Compound; Symmetry; Case; Functional; Remark; Result
Fe6DyGe6; Cmcm; -; r²SCAN; -; cell volume per atom 14 Å3/atom
(0001)-oriented V6CN2 surface; P-31m; -; r²SCAN; -; specific surface energy 3.3 J/m²
CuNaSe2; P21/c; -; HSE06; -; calculated energy gap 1.2 eV
zinc-blende CdS; F-43m; -; the study of doping limits (r2SCAN, against HSE06's band edges); -; "n-type pinning energy below the CBM -0.97 eV; Fermi-level limit for hole doping, measured upward from the top of the valence band -0.07 eV; larger of the n-type and p-type doping limits -0.07 eV"
GeSb2Se4; R-3m; -; the study of doping limits (r2SCAN+rVV10, against HSE06's band edges); -; "n-type pinning energy below the CBM 0.41 eV; Fermi-level limit for hole doping, measured upward from the top of the valence band 0.01 eV"
Hf3TiN4; R-3m; neutral N vacancy; r²SCAN; -; net magnetic moment of the vacancy supercell relative to the pristine supercell 0.00 Bohr magnetons
Sn2Fe3Ni3Li4O16; Cm; -; r2SCAN+U; -; "mass per unit volume 5.08 g cm⁻³; energy above the lowest-energy combination of other phases 50 meV atom⁻¹"
(310)-oriented ThC2 surface; I4/mmm; -; r2SCAN+rVV10; -; specific surface energy 1.6 J/m²
Hf4NbN5; I4/m; (310) surface; r²SCAN; -; specific surface energy 1.6 J/m²
(100)-oriented Ni5PrB2 surface; P4/mmm; -; RPBE; -; DFT (RPBE) adsorption energy for C* 1.45 eV
SnZn2O4; Pnma; -; r²SCAN; -; "shear modulus 22 GPa; elastic modulus 55 GPa"
ordered Zr2Ge0.125Si0.875; I422; -; r²SCAN; -; cell volume per atom 19 Å3/atom
Hg4CdSe5; I-4; -; r²SCAN; -; formation energy -0.4 eV atom⁻¹
Ir7Ru; Fm-3m; -; r²SCAN; -; cell volume per atom 14 Å3/atom
V4W3; I4/mmm; -; r²SCAN; -; "mass per unit volume 12.48 g cm⁻³; energy above the lowest-energy combination of other phases 17 meV atom⁻¹; atomisation energy per atom 6.14 eV atom⁻¹; density of states at the Fermi energy 1.03 per eV per atom"
Sc16GaGe7Se32; P-43m; -; PBEsol; -; "mass per unit volume 4.57 g cm⁻³; energy above the lowest-energy combination of other phases 78 meV atom⁻¹; density of states at the Fermi energy 0.12 per eV per atom"
InCdZr2; Cmmm; -; r²SCAN; -; formation energy -0.3 eV atom⁻¹
Au4Zr; I4/m; -; r²SCAN; -; cell volume per atom 18 Å3/atom
Cs2GeTe4; Pnma; -; r²SCAN; -; net magnetic moment μ 0.0 μB/atom
melonite (NiTe2); -; -; r2SCAN+rVV10; -; "layer exfoliation energy 35.1 meV/Å²; exfoliation energy excluding the vdW contribution 16.61 meV/Å²"
VMg2O4Br; Pbcm; fluorine dopant on an oxygen site; the study of a defect in HSE06 (on r2SCAN's structures); -; "HSE06 dopant donor ionization energy EC − ED 2.04 eV; deepest defect level from the nearest band edge (HSE06) 1.98 eV"
ZnBeSi2As4; I-4; silicon antisite on the arsenic site; r2SCAN, against HSE06's band edges; -; "acceptor level above the VBM 0.16 eV; deepest defect level measured from the nearest band edge 0.16 eV"
In2Sr3O6; I4/mmm; -; HSE06; -; calculated minimum vertical gap between the valence and conduction bands 3.15 eV
Pb3Ba; P63/mmc; -; r²SCAN; -; average energy of a set of vacancies 0.60 eV
(0001)-oriented Sn6InTe8 surface; R-3; -; r²SCAN; on (0001), O next to Sn, H to Te; "dissociation barrier of adsorbed H2O (r2SCAN) 0.66 eV; dissociative adsorption barrier of gas-phase H2O (r2SCAN) 0.38 eV; dissociative chemisorption energy of H2O with fragments on neighbouring sites at the r²SCAN level 0.36 eV; DFT-r2SCAN transition-state energy for bond cleavage in H2O 0.383 eV"
In2Cu2TeS3; C2; -; the study of doping limits (r2SCAN, against HSE06's band edges); -; "n-type pinning energy below the CBM -0.13 eV; Fermi-level limit for hole doping, measured upward from the top of the valence band -0.13 eV"
(01-14)-oriented GaFe4Mn surface; P3m1; -; r²SCAN; -; specific surface energy 2.1 J/m²
Au2Tl2P2Se6; C2/m; -; r²SCAN; -; net magnetic moment μ 0.0 μB/atom
Zr5Si2Sb2; Cmce; -; r²SCAN; -; net magnetic moment μ 0.0 μB/atom
CuNd2CsS4; Cmcm; -; HSE06; 4f levels left out; calculated energy gap 1.9 eV
rhombohedral β-CuSCN; -; hydrogen interstitial; the study of a defect (r2SCAN, against HSE06's band edges, with one trapped carrier's self-interaction removed); -; energy of formation of the defect with the Fermi energy at the gap centre, in the growth limit that favours it 0.80 eV
TiGeO4; Cmmm; -; G₀W₀@r2SCAN; -; calculated difference between the direct and fundamental G0W0 band gaps without excitonic effects 0.00 eV